DFT results

We ran hybrid DFT (HSE06) on LiAu3Hf2O6 [C2/m] and found that its calculated least direct gap is 2.92 eV and its calculated band gap with spin-orbit coupling is 2.63 eV. We ran r²SCAN+U on NiHfTiO5 [Pnma] and found that its calculated least direct gap is 3.06 eV.